First-principles data

Experiment gives GaAs (F-43m) a band gap of 1.35 eV (cubic) and a band gap of 1.43 eV (bulk). HSE06 gives zinc-blende gallium arsenide a computed least direct gap of 1.34 eV and a computed band gap with spin-orbit coupling of 1.22 eV. r2SCAN+U+rVV10 gives rhombohedral CaCoF<sub>6</sub> (R-3) a computed least direct gap of 2.18 eV.